Calculated properties

La3ThW6O24 in P-1 by hybrid DFT (HSE06) -> calculated E_gap with SO coupling 1.40 eV, density 6.96 g/cm^3, formation energy with respect to competing phases 33 meV per atom